Calculated properties

| Formula | System | Functional | Remark | Initial-state part of the Si 2p shift (relative to the same atom without the defect) [eV] | Final-state (screening) part of the Si 2p shift (relative to the same atom without the defect) [eV] |
|---|---|---|---|---|---|
| Si4O5N2/Si(001) | Si atom (bonded to 3 O at 1.59 to 1.84 Å and 1 N at 1.67 Å; 2.8 Å from the defect's centre; 2.2 Å into the amorphous Si4O5N2 from the interface) at an O vacancy (charge +1; spin moment 1 μB; 4.7 Å into the amorphous Si4O5N2 from the interface) in a stack | PBEsol ΔSCF on HSE06 geometries | atoms' shifts narrowly missed their lab check; one small model of the interface; atoms move off their sites; a bond of the stack has broken; the frozen core made Si's shifts 12% too large in test molecules | 0.93 | -0.18 |